Q: What does PBE+D3(BJ) give for a sheet of rhombohedral MoSeTe (R3m) (1L nanosheet)?
A: The m_h* (harmonic average over directions) is 0.872 m_0.

Task: estimate the GGA-PBEsol result for orthorhombic TiHfSnSr3O9 (Amm2).
Answer: m_h* (harmonic average over directions) 1.253 m_0

Task: estimate the PBE+D3(BJ) result for MgGeO2 (P21/m).
Answer: m_h* (harmonic average over directions) 0.977 m_0

Task: estimate the GGA-PBEsol result for rhombohedral zinc zirconate (ZnZrO3) (R3c) (remark: doubtful).
Answer: m_h* (harmonic average over directions) 2.876 m_0

Q: What does DFT-LDA give for rhombohedral arsenous iodide (AsI3) (R-3)?
A: The m_h* (harmonic average over directions) is 0.817 m_0, the Voigt–Reuss–Hill shear modulus is 14.63 GPa, the E_Hill is 37.29 GPa, the C11 is 51.18 GPa, the C12 is 15.56 GPa and the C13 is 17.41 GPa.

Q: What does TASK give for monoclinic ordered Cd0.8Zn0.2S0.6Se0.4 (Cm)?
A: The m_h* (harmonic average over directions) is 0.474 m_0.

Task: estimate the GGA-PBEsol result for rhombohedral GaBAsSb (R3m).
Answer: m_h* (harmonic average over directions) 0.148 m_0, Voigt–Reuss–Hill shear modulus 57.30 GPa, E_Hill 139.9 GPa, C11 167.2 GPa and C12 42.59 GPa

Q: What does r2SCAN meta-GGA give for a sheet of Pt3Se2S4 (remark: doubtful)?
A: The m_h* (harmonic average over directions) is 0.787 m_0.

Task: estimate the GGA-PBE result for orthorhombic ordered In0.6Al0.4As (Imm2) (remark: doubtful: the gap is so narrow that the bands may be inverted).
Answer: m_h* (harmonic average over directions) 0.357 m_0

Task: estimate the GGA-PBEsol result for a sheet of ordered GaSe0.625Te0.25S0.125.
Answer: m_h* (harmonic average over directions) 0.306 m_0 and ΔE_mix vs. isostructural 2D Ga8Se5S3 and 2D Ga8Se5Te3 2.994 meV atom⁻¹

Task: estimate the r2SCAN meta-GGA result for BaSr2Ti3O9 (P-3m1).
Answer: m_h* (harmonic average over directions) 1.167 m_0

Q: What does revPBE give for monoclinic Zn3Be2SeSTe3 (Pm)?
A: The m_h* (harmonic average over directions) is 0.290 m_0.

Task: estimate the r2SCAN+D3(BJ)-ATM result for orthorhombic ordered K0.5Na0.5Y2CuS4 (Amm2).
Answer: m_h* (harmonic average over directions) 0.756 m_0 and mixing energy relative to KY2CuS4 and NaY2CuS4 in the Cmcm structure 1.921 meV atom⁻¹

Q: What does PBE+D3(BJ) give for KRb3Se2Br6Cl6 (R3m) (remark: doubtful)?
A: The m_h* (harmonic average over directions) is 1.353 m_0.

Q: What does PBE+D3(BJ) give for a sheet of SnGeS4 (I41/a) (3 layers) (remark: doubtful)?
A: The m_h* (harmonic average over directions) is 0.844 m_0.

Q: What does r2SCAN meta-GGA give for trigonal Cu3LiNa2Cl6 (P31m) (remark: doubtful)?
A: The m_h* (harmonic average over directions) is 1.631 m_0.